First-principles data

Si(111), with one H on each top Si atom, etch step (*Si)GeH2F + H2O(g) → *SiH + GeH2F(OH)(g) (H2O breaking the last Ge-Si back bond), 1.15 nm² cell by HSE06-D3(BJ)//r2SCAN+rVV10 with a CCSD(T) cluster correction (remark: not checked against measurements) -> adsorption energy before reaction (negative if bound) -0.26 eV, reaction energy (from the separated reactants to the separated products) 0.16 eV, reaction energy (from the separated reactants to the adsorbed products, before desorption) -0.06 eV, desorption energy of the gaseous product 0.22 eV
OH-terminated SiO$_{2}$(101) (α-cristobalite, single silanols, 4.9 OH nm⁻²), etch step (*O)3SiF + SF4(g) → (*O)2SiF2 + *OSF3 (SF4 breaking the Si-O back bond), simulation cell of 1.63 nm² by RPBE//r2SCAN+rVV10 (remark: not checked against measurements) -> adsorption energy before reaction (negative if bound) 0.01 eV, reaction energy (from the separated reactants to the product) 1.62 eV